Computed values

With r²SCAN, we obtain for Ir_{Zr} in t-ZrO2 a net atomic charge of Ir from Bader analysis, defect charge state +7 of 2.48 e, a net atomic charge of Ir from Bader analysis, defect charge state +5 of 2.43 e, a net atomic charge of Ir from Bader analysis, defect charge state +2 of 2.34 e, a net atomic charge of Ir from Bader analysis, defect charge state 0 of 1.82 e, a net atomic charge of Ir from Bader analysis, defect charge state -1 of 1.46 e and a net atomic charge of Ir from Bader analysis, defect charge state -3 of 0.57 e.